formula & system & theory & remark & energy relative to the polar o-phase (Pca2_1) [meV per formula unit] \\
\hline
Hf$_{0.5}$Zr$_{0.5}$O$_{2}$:Gd,F (P21/c monoclinic) with 6.25% cation-site Gd and 3.12% anion-site F & stress-free, Hf$_{15}$Zr$_{15}$Gd$_{2}$O$_{62}$F$_{2}$ SQS supercell, one configuration & r²SCAN+rVV10 & not checked against measurements & -28.6 \\